Calculated properties

Vanadium (V, which isn't a vacancy) on Ge's site in cristobalite-like GeSe2 [I-42d] was studied in r2SCAN+rVV10, where its local magnetic moment on the V atom in charge state -3, within its PAW sphere equals 1.81 Bohr magnetons.